crystal & space group & case & method & remark & result \\
\hline
monoclinic BeAs$_2$ & P2$_1$/c, no. 14 & (100) surface, 8.4 Å slab & HSE06 & - & mean distance to the nearest neighbour 2.219 Å; distance between the film's outermost nuclei 6.995 Å; shortest distance between two atoms 2.217 Å \\
PdAu2 & R-3m & (10-11) surface, 8.6 Å film & r2SCAN & - & mean distance to the nearest neighbour 2.757 Å; distance between the film's outermost nuclei 7.845 Å; shortest distance between two atoms 2.696 Å \\
Co4Ni8Cu & C2/m & (100) surface, 11.6 Å film & r2SCAN & - & mean distance to the nearest neighbour 2.395 Å; distance between the film's outermost nuclei 10.98 Å; shortest distance between two atoms 2.319 Å \\
hexagonal MgGa$_2$ & P6$_3$/mmc, no. 194 & (0001) surface, 6.8 Å slab & r2SCAN & doubtful: the cells may differ in a second way, such as a distortion that only some of them made, so their differences needn't come from the stated change & mean distance to the nearest neighbour 2.671 Å; distance between the film's outermost nuclei 5.688 Å; shortest distance between two atoms 2.576 Å \\
tetragonal YScAs & P4/nmm, no. 129 & (101) surface, 14.4 Å slab & r2SCAN & - & mean distance to the nearest neighbour 2.874 Å; distance between the film's outermost nuclei 13.12 Å; shortest distance between two atoms 2.776 Å \\
half-Heusler TaCoSn & F$\bar{4}$3m, no. 216 & (110) surface, 8.3 Å slab & r2SCAN & - & mean distance to the nearest neighbour 2.458 Å; distance between the film's outermost nuclei 6.764 Å; shortest distance between two atoms 2.366 Å \\
tetragonal RhNi$_4$ & I4/m, no. 87 & (110) surface, 7.9 Å slab & PBEsol & - & mean distance to the nearest neighbour 2.423 Å; distance between the film's outermost nuclei 6.872 Å; shortest distance between two atoms 2.400 Å \\
Ga2Ti2O7 & P21/c & (010) surface, 9.8 Å film & HSE06 & - & mean distance to the nearest neighbour 1.821 Å; distance between the film's outermost nuclei 8.889 Å; shortest distance between two atoms 1.726 Å \\
monoclinic CoPTe & P2$_1$/c, no. 14 & (010) surface, 14.4 Å slab & r2SCAN & - & mean distance to the nearest neighbour 2.293 Å; distance between the film's outermost nuclei 13.43 Å; shortest distance between two atoms 2.095 Å \\
PbO$_2$ & - & (010)-cut slab, t ≈ 15 Å, outermost O atoms replaced with Se & PBEsol & - & mean distance to the nearest neighbour 2.199 Å; height between the outermost atoms 15.36 Å; distance from a replaced site to the nearest atom of the rest of the film 2.578 Å \\
orthorhombic Sc$_2$InN$_3$ & Cmcm, no. 63 & (001) surface, 9.1 Å slab & HSE06 & - & mean distance to the nearest neighbour 2.203 Å; distance between the film's outermost nuclei 6.922 Å; shortest distance between two atoms 2.168 Å \\
monoclinic ScHfTe$_4$ & P2/m, no. 10 & free-standing 2D crystal, N = 3 layers & r²SCAN+D3(BJ) & - & mean distance to the nearest neighbour 2.872 Å; height between the outermost atoms 16.80 Å; mean spacing of the layers 6.645 Å \\
rhombohedral PtCu$_3$ & R$\bar{3}$m, no. 166 & (11$\bar{2}$0) surface, 6.6 Å slab & r2SCAN & - & mean distance to the nearest neighbour 2.478 Å; distance between the film's outermost nuclei 5.259 Å; shortest distance between two atoms 2.409 Å \\
monoclinic Ti$_4$AlSb & C2/m, no. 12 & (110) surface, 3.4 Å slab & r2SCAN & - & mean distance to the nearest neighbour 2.627 Å; distance between the film's outermost nuclei 2.000 Å; shortest distance between two atoms 2.529 Å \\
trigonal Ti$_6$Pb$_2$O & P$\bar{3}$m1, no. 164 & (10$\bar{1}$0) surface, 20.6 Å slab & r2SCAN & - & mean distance to the nearest neighbour 2.289 Å; distance between the film's outermost nuclei 19.27 Å; shortest distance between two atoms 2.011 Å \\
tetragonal Cs$_2$VF$_4$ & I4/mmm, no. 139 & (100) surface, 10.6 Å slab & HSE06 & not the ground state & mean distance to the nearest neighbour 2.351 Å; distance between the film's outermost nuclei 8.556 Å; shortest distance between two atoms 2.060 Å \\
ThCr2Si2-type GdIr$_2$Si$_2$ & - & (100) surface, 4.0 Å slab & PBEsol & not the ground state & mean distance to the nearest neighbour 2.433 Å; distance between the film's outermost nuclei 2.381 Å; shortest distance between two atoms 2.316 Å \\
cubic Cs$_2$PoAt$_6$ & Fm$\bar{3}$m, no. 225 & (111) surface, 13.8 Å slab & HSE06 & - & mean distance to the nearest neighbour 3.338 Å; distance between the film's outermost nuclei 10.68 Å; shortest distance between two atoms 3.081 Å \\
tetragonal CsNaSb & I4/mmm, no. 139 & (100) surface, 5.5 Å slab & r2SCAN & - & mean distance to the nearest neighbour 3.288 Å; distance between the film's outermost nuclei 6.627 Å; shortest distance between two atoms 2.951 Å \\
tetragonal BaPdSi$_3$ & I4mm, no. 107 & (100) surface, 4.4 Å slab & r2SCAN & - & mean distance to the nearest neighbour 2.603 Å; distance between the film's outermost nuclei 3.005 Å; shortest distance between two atoms 2.384 Å \\
tetragonal TlAlPo$_2$ & I4/mcm, no. 140 & (101) surface, 10.7 Å slab & PBEsol & - & mean distance to the nearest neighbour 2.848 Å; distance between the film's outermost nuclei 9.148 Å; shortest distance between two atoms 2.579 Å \\
tetragonal La$_2$AgSn$_2$ & P4/mbm, no. 127 & (100) surface, 11.4 Å slab & r2SCAN & - & mean distance to the nearest neighbour 3.068 Å; distance between the film's outermost nuclei 10.68 Å; shortest distance between two atoms 2.874 Å \\
monoclinic Pd$_8$Cu$_3$ & C2/m, no. 12 & (001) surface, 9.4 Å slab & r2SCAN & - & mean distance to the nearest neighbour 2.642 Å; distance between the film's outermost nuclei 8.415 Å; shortest distance between two atoms 2.630 Å \\
PdAu2Sn4 & C2/m & (110) surface, 7.8 Å film & r2SCAN & - & mean distance to the nearest neighbour 2.687 Å; distance between the film's outermost nuclei 5.902 Å; shortest distance between two atoms 2.658 Å \\
VFeSb & P63/mmc & (11-20) surface, 4.3 Å film & PBEsol & doubtful & mean distance to the nearest neighbour 2.563 Å; distance between the film's outermost nuclei 3.299 Å; shortest distance between two atoms 2.510 Å \\
monoclinic FeNi$_4$Al & C2/m, no. 12 & (100) surface, 3.8 Å slab & PBEsol & - & mean distance to the nearest neighbour 2.405 Å; distance between the film's outermost nuclei 2.392 Å; shortest distance between two atoms 2.392 Å \\
Ru5PdGa6 & Immm & (001) surface, 6.4 Å film & r2SCAN & - & mean distance to the nearest neighbour 2.564 Å; distance between the film's outermost nuclei 4.465 Å; shortest distance between two atoms 2.525 Å \\
MnAg3S4 & I-42m & (100) surface, 11.2 Å film & r2SCAN & - & mean distance to the nearest neighbour 2.260 Å; distance between the film's outermost nuclei 11.63 Å; shortest distance between two atoms 2.075 Å \\
monoclinic In$_3$Ga$_2$PAs$_4$ & Cm, no. 8 & (010) surface, 4.2 Å slab & HSE06 & - & mean distance to the nearest neighbour 2.434 Å; distance between the film's outermost nuclei 2.802 Å; shortest distance between two atoms 2.332 Å \\
rhombohedral Hf$_2$TaSe$_6$ & R$\bar{3}$, no. 148 & free-standing 2D crystal, 1-layer & r²SCAN+D3(BJ) & - & mean distance to the nearest neighbour 2.621 Å; height between the outermost atoms 3.178 Å; lattice constant a 6.340 Å \\
rock salt AmP & - & (110) surface, 6.0 Å slab & PBEsol & - & mean distance to the nearest neighbour 2.748 Å; distance between the film's outermost nuclei 3.831 Å; shortest distance between two atoms 2.734 Å \\
monoclinic RbAgS$_3$ & C2/c, no. 15 & (001) surface, 3.5 Å slab & HSE06 & - & mean distance to the nearest neighbour 2.397 Å; distance between the film's outermost nuclei 2.451 Å; shortest distance between two atoms 2.071 Å \\